Simulation summary

transition-state theory on HSE06-D3(BJ)//r2SCAN+rVV10 predicts that tris(methylcyclopentadienyl)yttrium adsorbed on amorphous HfO2 with 6.7 OH per nm² (1.19 nm² cell, gas at 10 Pa) (remark: not checked against measurements; crowded by its periodic images; one patch of a glass that a learned potential made) has a log10(equilibrium coverage) of the molecularly adsorbed species at 250 °C, as a fraction of sites and with reactions neglected of -0.4.
transition-state theory on optB88-vdW//r2SCAN+rVV10 gives MoO2Cl2 adsorbed on a full inhibitor layer of pyridine (bound by pyridine → C5H4N* + ½ H2; 4.6 per nm²) on bare Mo(110) (1.54 nm² cell, gas at 10 Pa) (remark: not checked against measurements; it binds more strongly between the inhibitors; the adsorbed precursor is ionized, so this holds only at about one per cell; with estimated vibrations) a log10(equilibrium coverage) of the molecularly adsorbed species at 400 °C, as a fraction of sites and with reactions neglected of -3.9.
rev-vdW-DF2//r2SCAN+rVV10 predicts that the reaction RuO4 → RuO3* + O* at a full inhibitor layer of butanoic acid (bound by nPrCOOH → C4H7O2* + ½ H2; 6.3 per nm²), less one molecule per cell, on clean Ru(0001) (1.57 nm² surface unit cell) (remark: not checked against measurements; the inhibitors move aside, over an unknown barrier) has a final-state energy with products adsorbed, relative to reactants at infinite separation of -4.37 eV.
rev-vdW-DF2//r2SCAN+rVV10 gives the reaction Zr(NMe2)4 → C8H23N4Zr* + H* (by C-H scission; Zr(NMe2)4 = tetrakis(dimethylamido)zirconium) at a full inhibitor layer of aniline (bound by aniline → C6H6N* + ½ H2; 2.7 per nm²), less one molecule per cell, on clean W(110) (1.48 nm² surface unit cell) (remark: not checked against measurements; its electronic state is in doubt) a ΔE‡ (from the adsorbed state) of 0.64 eV.
transition-state theory on ωB97M-V//r2SCAN+rVV10 predicts that the reaction O-H* + Ru(tmm)(CO)3 → O-Ru(CO)3(tmm·H)* (Ru(tmm)(CO)3 = tricarbonyl(trimethylenemethane)ruthenium) at a full inhibitor layer of (dimethylamino)dimethyl(3,3,3-trifluoropropyl)silane (bound by SiMe2(C2H4CF3)(NMe2) + H* → SiC5H10F3* + C2H7N; 2.1 per nm²) on a-SiO2 with a surface OH coverage of 4.1 per nm² (1.45 nm² surface unit cell, gas-phase pressure of 10 Pa) (remark: not checked against measurements; from a constrained structure, not a true saddle; one patch of a glass that a learned potential made; the slab has a lower form; with estimated vibrations) has an Arrhenius E_a of the reaction from the adsorbed state at 250 °C of 1.40 eV, a decadic logarithm of the rate coefficient in s⁻¹ for reaction out of the adsorbed state at 250 °C of -1.6, a log10(k_rev/s⁻¹) at 250 °C of 4.1 and a log10 of the forward rate per site in s⁻¹ at 250 °C, ignoring the reverse reaction of -9.8.
rev-vdW-DF2//r2SCAN+rVV10 predicts that the reaction C2F3O2* → C2F3O* + O* at a full inhibitor layer of CF3COOH (bound by CF3COOH → C2O2F3* + ½ H2; 5.6 per nm²) on clean TiN(100) surface (1.78 nm² surface unit cell) (remark: r2SCAN+rVV10 missed its lab check on layers' densities and losses) has a barrier height of 2.69 eV.
ωB97M-V//r2SCAN+rVV10 predicts that the reaction Ge-H* + Si3H8 → Ge-SiH2(SiH3)* + SiH4 on hydrogen-passivated Si0.5Ge0.5(100)-(2×1) surface with a single H on every dimer atom (1.22 nm² surface unit cell) (remark: not checked against measurements; one random arrangement of the alloy) has a final-state energy with products adsorbed, relative to reactants at infinite separation of -0.81 eV, a ΔE_r for non-interacting reactants going to non-interacting products of -0.63 eV and a reaction energy for desorption of the gaseous product of 0.18 eV.
transition-state theory on r2SCAN+rVV10 predicts that the reaction O-H* + MoF6 → O-MoF5* + HF at a full inhibitor layer of ethanol (bound by EtOH + OH* → C2H5O* + H2O; 5.4 per nm²), less one molecule per cell, on a-Al2O3 with a surface OH coverage of 7.2 per nm² (1.11 nm² surface unit cell, gas-phase pressure of 10 Pa) (remark: not checked against measurements; one patch of a glass that a learned potential made; the slab has a lower form; with estimated vibrations) has a base-10 logarithm of the Arrhenius A factor for reaction from the adsorbed precursor state in s⁻¹ at 400 °C of 13.8.